Calculated properties

DFT (PBEsol) run on Be3ZnSeTe3 (Pm, No. 6), +2% biaxial strain in the (100) plane (remark: without LO-TO splitting) finished: ω_max(Γ) = 508 1/cm
hybrid DFT (HSE06) run on aluminum orthoarsenate (I-4, No. 82), +3% biaxial strain in the (001) plane, other dimensions held finished: mean nearest-neighbour (NN) spacing = 1.687 angstrom, first-shell O bond distance (max.) = 1.748 angstrom
DFT (LDA) run on Cs3TlIn2O6 (C2/m, No. 12) finished: calculated bandgap = 1.5 eV
hybrid DFT (HSE06) run on Cd4Zn3S5Te2 (R3m), -1% biaxial strain in the (0001) plane finished: calculated direct gap E_g,dir = 0.422 eV, E_strained − E_unstrained = 1.551 meV atom⁻¹, average of the two in-plane principal stresses (tension taken as positive) = -1.003 GPa
PET-MAD-S 1.6 (machine-learned potential) run on HfGe (Pnma, No. 62) finished: cell volume per atom = 18 A^3/atom
DFT (r2SCAN) run on calcium dihydride (P42/mnm, No. 136) finished: crystallographic density D_x = 1.482 g cm⁻³, mean nearest-neighbour (NN) spacing = 2.241 angstrom, unit cell dimension a = 5.081 angstrom, c lattice constant = 3.654 angstrom, minimum pair distance r_min around Ca sites = 2.241 angstrom; vs lab value: CaH2 (distorted PbCl2 type, Pnma): density = 1.9 g/cm³
AM05 run on V2Co3 (I4/mmm, No. 139) finished: cell volume per atom = 11 A^3/atom
DFT (LDA) run on ScSbSe3 (P21/m, No. 11), +2% uniaxial strain along [100] finished: cell volume per atom = 25 A^3/atom
DFT (r2SCAN) run on zinc telluride (P6422, No. 181), -0.8% uniaxial strain along [1-100] finished: unit cell dimension a = 4.272 angstrom, c lattice constant = 9.739 angstrom, crystallographic density D_x = 6.215 g cm⁻³, mean nearest-neighbour (NN) spacing = 2.685 angstrom, shortest center-to-vertex distance in the Zn coordination polyhedron = 2.684 angstrom, first-shell Zn bond distance (max.) = 2.692 angstrom; vs lab value: unstrained ZnTe (F-43m): density = 5.7 g/cm³ (300 K)
DFT (LDA) run on CaHfBi2 (C2/m, No. 12) finished: electronic DOS in a window of about ±0.4 eV centered on the Fermi energy = 0.311 states/eV per atom
DFT (LDA) run on L12 MnNi3, +2% uniaxial strain along [001] finished: min. optical phonon freq. at Γ (imag. as negative) = 213.8 1/cm
SevenNet-l3i5 (machine-learned potential) run on ScMoB2 (Amm2) finished: cell volume per atom = 12 A^3/atom